Computed values

Within r²SCAN+D3(BJ), a sheet of SbSe2 (space group C2/m) (1 layer) is found to have an ionization energy of 5.25 eV.

Within r²SCAN+SOC, the (11-20) surface of trigonal Li3YAs2 (space group P-3m1) (12.6 Å film) is found to have an ionization energy of 3.92 eV.

The (010) surface of SrCuBiS3 (space group P21/m) (7.9 Å film) was studied in DFT (PBEsol), where its ionization energy equals 4.63 eV.

Within r²SCAN+D3(BJ), a sheet of monoclinic InGa3Se3S (space group Pm) (2 layers) (remark: doubtful) is found to have an ionization energy of 5.93 eV.

A neutral La vacancy in a sheet of LaHI2 (64-atom cell) was studied in HSEsol, where its ionization energy equals 6.82 eV.

A neutral missing Se atom (site 1 of 2) in a sheet of NbSe2I2 (30-atom cell) was studied in vdW-DF-cx (remark: doubtful), where its ionization energy equals 5.08 eV.

The (100) surface of tetragonal In4GaAsSb4 (space group I-4m2) (9.0 Å film) was studied in HSE06 hybrid DFT, where its ionization energy equals 4.89 eV.

A sheet of rhombohedral CBiO3 (space group R-3m) (1 layer) was studied in TASK, where its ionization energy equals 5.54 eV.

Within HSEsol, a (110) film of Cs2NaScH6 (about 9 Å thick, with Br for the outermost H) is found to have an ionization energy of 5.43 eV.

Within DFT (PBEsol), an As-for-S substitution (site 3 of 3) in a sheet of chlorothiodithiazyl chloride (N2S3Cl2) (1 in 15) (remark: doubtful) is found to have an ionization energy of 5.45 eV.

Within HSE06 hybrid DFT, the (11-20) surface of BiSF (space group P63mc) (4.0 Å film) is found to have an ionization energy of 6.32 eV.

The (11-20) surface of hexagonal LiBaBi (space group P63/mmc) (12.4 Å film) was studied in vdW-DF-cx, where its ionization energy equals 2.77 eV.

The (010) surface of orthorhombic ScAlTa2O8 (space group Cmmm) (10.1 Å film) was studied in SOGGA, where its ionization energy equals 6.85 eV.

Within HSE06 hybrid DFT, the (001) surface of monoclinic gallium orthotantalate (GaTaO4) (space group C2/m) (12.8 Å film) is found to have an ionization energy of 7.88 eV.

A N-for-S substitution (next to 2 Mo and 1 W) in a sheet of WMoS2Se2 (1 in 12) was studied in r²SCAN+rVV10 (remark: doubtful), where its ionization energy equals 5.13 eV.

The (11-20) surface of Zn5Se3Te2 (space group R3m) (4.1 Å film) was studied in DFT (PBEsol), where its ionization energy equals 5.60 eV.